When NbAuAl2 in No. 123 (-1% (100) biaxial strain) is calculated with DFT (PBEsol), the volume is 16 Å³/atom.
When ordered Mg0.25Cd0.75S in No. 156 is calculated with DFT-LDA, the volume is 24 Å³/atom.
We ran HSE06 hybrid DFT on RbLiCd3O4 in No. 8 and found that its volume is 16 Å³/atom.
We ran BEEF-vdW on TiAuAl in No. 216 and found that its volume is 19 Å³/atom.
When Ag3Sb11 in Cm is calculated with HSE06 hybrid DFT, the volume is 34 Å³/atom.
We ran HSE06 hybrid DFT on La3Y3Bi3Te2Se in No. 8 and found that its volume is 32 Å³/atom.
We ran DFT-LDA on ordered In0.8Al0.2N in No. 119 and found that its volume is 14 Å³/atom.
We ran DFT (PBEsol) on LaRhP in No. 109 (ε_[110] = -0.8%, uniaxial) and found that its volume is 20 Å³/atom.